First-principles data

CsGdZnTe3 [Cmcm] by HSE06 => site magnetic moment (max.) 7.04 μB, magnetisation μ0M 0.36 T
tetragonal nickel niobate [P4₂/mnm, tetragonal] by r2SCAN+U => site magnetic moment (max.) 1.70 μB, magnetisation μ0M 0.00 T, energy by which FM order is favored over the best competing order -4 meV per magnetic atom
tetragonal K₂CuMnCl₆ [P4/m, tetragonal] by r2SCAN+rVV10 => site magnetic moment (max.) 4.15 μB, magnetisation μ0M 0.20 T, absolute spin polarisation at the Fermi level 100 %, energy by which FM order is favored over the best competing order 8.7 meV per magnetic atom
rhombohedral CrMoO₃ [R3c, rhombohedral] by r2SCAN => site magnetic moment (max.) 2.20 μB, magnetisation μ0M 0.00 T, energy by which FM order is favored over the best competing order -176 meV per magnetic atom
CsCoCl4 [P21/c] by r2SCAN+U+rVV10 => site magnetic moment (max.) 2.13 μB, magnetisation μ0M 0.14 T, energy by which FM order is favored over the best competing order 2 meV per magnetic atom
cubic CuV₂Se₄ [Fd3̄m, cubic] by PBE => site magnetic moment (max.) 1.57 μB, magnetisation μ0M 0.25 T, absolute spin polarisation at the Fermi level 96 %, energy by which FM order is favored over the best competing order 12.3 meV per magnetic atom
MnCl2 [P2/m] by r2SCAN+U => site magnetic moment (max.) 4.52 μB, magnetisation μ0M 0.56 T, energy by which FM order is favored over the best competing order -14 meV per magnetic atom
cubic Eu₆Pb₂NF [Fm3̄m, cubic] by r2SCAN => site magnetic moment (max.) 6.68 μB, magnetisation μ0M 1.86 T, absolute spin polarisation at the Fermi level 95 %, energy by which FM order is favored over the best competing order 11 meV per magnetic atom
orthorhombic FeNi₄P [Pmn2₁, orthorhombic] by r2SCAN (remark: the magnetic order is undecided) => site magnetic moment (max.) 3.15 μB, magnetisation μ0M 0.00 T, absolute spin polarisation at the Fermi level 0.0 %, energy by which FM order is favored over the best competing order -2 meV per magnetic atom
tetragonal Rb₃NiO₄ [I4̄2m, tetragonal] by r2SCAN => site magnetic moment (max.) 0.62 μB, magnetisation μ0M 0.07 T
FeTlAs [Cmme] by r2SCAN+rVV10 => site magnetic moment (max.) 2.84 μB, magnetisation μ0M 0.00 T, absolute spin polarisation at the Fermi level 0.0 %, energy by which FM order is favored over the best competing order -211.5 meV per magnetic atom
cubic RbRuBr₃ [Pm3̄m, cubic] by r2SCAN+rVV10 => site magnetic moment (max.) 1.60 μB